Calculated properties

Crystal & Space group & Case & Functional & Remark & Result & observed \\
\hline
NaBa4CrO6 & Cmcm & - & PBE+U & - & highest spin moment of any atom 2.840 μB & - \\
AsTe & P63/mmc & started as NiAs type & PET-OMAD-S (machine-learned potential) & - & ΔE$_{f}$ 0.17 eV atom⁻¹ & - \\
Hg$_{8}$Se$_{2}$Te$_{3}$S$_{3}$ & Pm & - & DFT (PBE) & doubtful & ΔE$_{f}$ -0.14 eV atom⁻¹ & - \\
wurtzite GaN & P6$_{3}$mc & +3% biaxial strain in the (0001) plane & GW (G0W0@PBE) & - & calculated direct band gap 2.625 eV & unstrained GaN (P63mc): band gap 3.44 eV (direct) \\
PdTa2S3Se3 & - & sheet, +1.2% uniaxial strain in its plane, at right angles to a shortest lattice vector & DFT (PBE) & - & in-plane strain perpendicular to the loading direction -0.182 % & - \\
ordered In$_{0.5}$Ga$_{1.5}$O$_{3}$ & Cm & at 9 GPa & DFT (PBEsol) & - & first-shell In bond distance (max.) 2.344 Å; relative volume variation -10.94 % & - \\
TiWO$_{5}$ & Amm2 & +3% biaxial strain in the (010) plane & DFT-LDA & - & E$_{strained}$ − E$_{unstrained}$ 31.90 meV atom⁻¹; ⟨σ$_{∥}$⟩ (tension positive) 13.05 GPa & - \\
Ba$_{2}$TiNbO$_{6}$ & P4/mmm & on the lattice of Sr2TiNbO6 & DFT (PBE) & - & density of states at the Fermi level 0.201 states/eV per atom & - \\
InAl$_{3}$PAs$_{3}$ & Cm & - & HSE06@PBE & - & calculated band-gap energy 2.05 eV & - \\
SnSSe & - & freestanding sheet & r2SCAN meta-GGA & doubtful & ionization potential (IP) 6.10 eV & - \\
Li$_{3}$Co$_{3}$OF$_{7}$ & Cm & - & PBE+U & - & highest spin moment of any atom 2.760 μB & - \\
Ag$_{11}$CuSn$_{4}$ & Fmm2 & - & r2SCAN+SOC & - & calculated band-gap energy 0.00 eV & - \\